Simulation summary

formula, method, result, expt.
danburite (B₂CaO₈Si₂), r²SCAN, electronic permittivity 2.70; ionic permittivity 4.33; refractive index 1.64; birefringence 0.004; reflectance below the gap 0.059; electronic polarisability 11.8 Å³ per formula unit, "refractive index 1.633 (danburite, at 589 nm), size of the birefringence 0.006 (danburite, single crystal, at 589 nm)"
cubic Laves phase Cr₂Ta, r²SCAN, rms displacement along one axis at 0 K (Ta) 0.028 Å; rms displacement along one axis at 0 K (Cr) 0.038 Å, -